## AlIn2GaAsP3 (space group Cm)
LDA results
remark: doubtful: it includes the strain energy of another functional's geometry
energy of mixing from AlIn2GaAs4 and AlIn2GaP4 in the P-42m structure: 4.538 meV/atom

## orthorhombic ordered Al₀.₂₅In₀.₅Ga₀.₂₅As₀.₅P₀.₅ (space group Cmm2, No. 35)
MS2 results
remark: doubtful: it includes the strain energy of another functional's geometry
energy of mixing from AlIn2GaAs4 and AlIn2GaP4 in the P-42m structure: 6.466 meV/atom